At the r²SCAN on r²SCAN+rVV10 geometries level, substitutional Al on the Hf site with a paired O vacancy at the 180° domain boundary on the (010) plane in polar Pca2₁ HfO2 (no sign change of the tetragonal X_2⁻ mode, polar layers in register, net charge +1, defect at fractional positions (0, 0, 0) and (-0.25, -0.25, -0.25) of the nonpolar parent, O site with CN = 3, wall area 53 Å² per defect, wall migration by the shift-inside path (O stays in its cation tetrahedron)) (remark: not checked against measurements; the defect partly reverses its neighbours; the wall slides freely from some places; only estimated from the clean wall's barrier; uncorrected for its images' field, which can attract the wall) shows a highest overall climb for the wall to pass the defect (easier direction) of 1.168 eV and a highest overall climb for the wall to pass the defect (harder direction) of 1.817 eV.
According to HISS, self-trapped holes (a peroxide at charge +2) in amorphous Ga2O3 (on atoms within a few Å of an O site at the top of the valence band, originally bonded to Ga at 1.80 Å, Ga at 1.87 Å, Ga at 2.13 Å, Fermi level at the conduction band minimum, against the perfect film) (remark: a learned potential made the glass; not checked against measurements, and a related check on crystals missed; a single hole may be bound too weakly; one site in one model) has a formation energy (charge +1) of 4.00 eV.
According to B2GP-PLYP-D3(BJ)//ωB97X-D3(BJ), the electron-induced dipolar dissociation of gaseous HfOF into F⁻ and HfO⁺ (remark: not checked against measurements) has a thermochemical threshold energy at 0 K of 10.20 eV.
At the B3LYP-D4/C-PCM level, the second transition state in the aqueous cleavage of the Zr-N bond of Zr(OH)3-NHZr(OH)3 (a cluster model of the oxidised surface of a nitride of Zr) by HF2⁻ (3 further explicit waters, etchant at 1 mol/L, a path on which the metal first binds the new group; at this point: Zr-F forms) shows a Zr-N distance (bond to the leaving group) of 2.224 Å, a magnitude of the imaginary frequency of 93 cm-1, a Zr-F distance (forming bond) of 3.089 Å and an angle between the forming bond and the bond to the leaving group of 104 degrees.